Calculated properties

(110)-oriented silicon with hydrogen surface termination outside the reaction site, those unreacted Si-H bonds that were held in place (8 per cell) around the step SiH2Cl* → SiH* + HCl(g) (at two bonded surface atoms (Si-SiH2Cl and Si-H)), simulation cell of 1.3 nm² by finite-field PBEsol (remark: not checked against measurements; the product may have lower forms; each bond is taken as a local mode) -> total infrared stretching intensity after the reaction step, polarised perpendicular to the surface 43 km/mol
bare Ir(111) surface, band of the antisymmetric deformation of CH3 bonded to Ir (mixed with the umbrella of CH3 bonded to N; antisymmetric deformation of CH3 bonded to Si; 2 modes per cell) at the reacting site after the step SiMe3* → SiMe2* + Me* (earlier: SiMe3(NMe2) dissociates at its bond to NMe2), simulation cell of 1.0 nm² by rev-vdW-DF2 (remark: such values missed their lab check in r2SCAN+rVV10; the product may have lower forms) -> intensity-weighted band centre (harmonic) 1390 cm^-1
tantalum disilicide in #180, suspended 0.83 nm diameter [2-1-10]-oriented nanowire, modeled as a periodic Ta6Si12 cell of 18 atoms by RPBE on rescaled r²SCAN geometries (remark: partly reconstructed from the ideal cut) -> g(EF), electronic density of states per atom at the Fermi level 0.328 states/(eV atom)
a-GaZnO (Ga:Zn = 2:1), Zn atom (bonded to 4 O at 1.94 to 2.05 Å), defect-free, melt-quenched sample 5 by r2SCAN (remark: such values missed their lab check; a learned potential made the glass) -> nuclear quadrupole coupling constant C_Q of ⁶⁷Zn -20.8 MHz, η (EFG) 0.63
C on O's site with added H near the interface of amorphous Al2O3 on β-Ga2O3(-201), depth 3.4 Å in β-Ga2O3 (from interface 1) by r2SCAN (remark: one site in one model; includes a wider rearrangement of the stack; an unsure charge correction; its depth differs with its charge; not checked against measurements) -> binding energy (positive if bound) relative to interstitial H 4.3 Å into the β-Ga2O3 (Fermi level at mid-gap of β-Ga2O3) -0.29 eV
Ga vacancy (V_Ga) near the heterojunction of pseudomorphic In0.5Ga0.5As with InP(001), d = 2.3 Å from interface 1 into In0.5Ga0.5As, NN: 4 As by HSE06 (remark: one site in one model; a metastable level; the defect moves or rebonds away from this site; not converged with the cell's size; this method missed its lab check) -> ε(-1/-2) − E_VBM, In0.5Ga0.5As 0.19 eV, (-1/-2) charge transition level below the CBM of In0.5Ga0.5As 0.32 eV, ε(-1/-2) − E_VBM, InP 0.66 eV, (-1/-2) charge transition level below the CBM of InP 0.66 eV
amorphous indium gallium zinc oxide with an atomic ratio of In:Ga:Zn = 2:1:2, In atom (bonded to 5 O at 2.04 to 2.20 Å), defect-free, melt-quenched sample 6 by r2SCAN (remark: such values missed their lab check, which had only other elements; a learned potential made the glass) -> C_Q(¹¹⁵In) 248 MHz, η (EFG) 0.60
α-AlF3(01-12), six-coordinated site, reaction Al* + 3 F* + 3 H2O(g) → Al vacancy + Al(OH)3(g) + 3 HF(g) at a top Al atom (originally bonded to 6 F), cell area 1.92 nm² by RPBE//r²SCAN+rVV10 (remark: r2SCAN+rVV10 missed its lab check on which materials etch) -> overall reaction energy per atom removed 4.79 eV
amorphous Al2O3 on amorphous In3GaZn2O8, W on In's site with added H (charge +4; 7.1 Å into the amorphous In3GaZn2O8 from the interface; nearest its centre are O at 0.9 Å, W at 1.5 Å and H at 1.5 Å) in a stack by PBEsol on HSE06 geometries (remark: atoms' shifts narrowly missed their lab check; one small model of the interface; includes a wider rearrangement of the stack) -> O 1s ΔBE due to the defect (initial state, single atom, r = 0.9 Å from the defect centre) 1.69 eV, O 1s ΔBE due to the defect (initial state, single atom, r = 2.1 Å from the defect centre) 1.19 eV, O 1s ΔBE due to the defect (initial state, single atom, r = 2.2 Å from the defect centre) 1.92 eV, O 1s ΔBE due to the defect (initial state, single atom, r = 2.4 Å from the defect centre) 2.09 eV, O 1s ΔBE due to the defect (initial state, single atom, r = 2.6 Å from the defect centre) 1.29 eV, initial-state In 3d core-level shift (CLS) in binding energy due to the defect for a single atom at 2.8 Å from its centre (lower in value of 2 inequivalent sites there) 1.05 eV
4H-carborundum, F at an interstitial site paired with substitutional Al on the Si site, 4H polytype, charge -1, spin 1/2, on the hexagonal site of Si, about C1 symmetry, nucleus: C with 3 Si at 1.83 to 1.90 Å, with the most spin by HSE06 (remark: this charge is never the stable one) -> A_iso(¹³C) 58.1 MHz, b(¹³C) (where A∥ = a + 2b) 57.7 MHz, Voronoi spin population of the atom 0.618 electrons, Ns↑ − Ns↓ in the atom's PAW sphere 0.019 electrons, site-projected net spin of p character (PAW sphere) 0.323 electrons
aqueous [Mo(C4H3O6)(OH)(H2O)2], octahedral, triplet, ligand bound by 1 alcohol O and 2 carboxyl O, protonated at alcohol O; ligand, in any protonation state: L-tartrate by ωB97M-V/SMD//B3LYP-D4 with 12 explicit outer waters -> Σq_IAO(outer H2O) 0.25 e
zinc monoxide, substitutional Mg on the Zn site paired with substitutional Cu on the Zn site, net charge +1, spin quantum number 1, approx. C1 local symmetry by HSE06 -> combined contribution of all copper atoms to the net spin magnetisation 1.01 electrons, combined contribution of all magnesium atoms to the net spin magnetisation 0.00 electrons, combined contribution of all oxygen atoms to the net spin magnetisation 0.96 electrons, combined contribution of all zinc atoms to the net spin magnetisation 0.04 electrons